DFT results

## TaAu8 (I4/mmm)
r2SCAN results
density: 18.44 g/cm³
energy above competing phases: 82 meV/atom
cohesive energy: 3.88 eV/atom
states at Fermi level: 0.46 per eV per atom

## UMg16Al12 (I-43m)
r2SCAN results
formation energy: -0.04 eV per atom

## BaAg2GeS4 (I-42m)
r²SCAN+rVV10 results
elongation of the equilibrium shape: 1
flatness of the equilibrium shape: 1.006
share of the equilibrium shape on its main form of face: 39 %
mean surface energy of the equilibrium shape: 0.55 J/m²
formation energy of a 5 nm particle: -0.830 eV per atom
sphericity of the equilibrium shape: 0.91

## Fe5Co4Ge (R-3m)
r2SCAN results
magnetic moment: 2.00 μB per atom

## CaGa2Te4 (Cccm)
r2SCAN results
formation energy: -0.81 eV per atom

## Ba3HgIn (Pmc21)
r²SCAN+rVV10 results
remark: the magnetic order is undecided
largest atomic moment: 0.13 μB
magnetisation: 0.01 T
size of the spin polarisation at Fermi level: 12 %

## ordered Cs1.875Na0.125TaI6 (Cm)
r²SCAN+rVV10 results
formation energy: -1.11 eV per atom

## Sc6O (P-31m)
r²SCAN+rVV10 results
density: 3.27 g/cm³
energy above competing phases: 17 meV/atom
cohesive energy: 4.94 eV/atom
states at Fermi level: 0.79 per eV per atom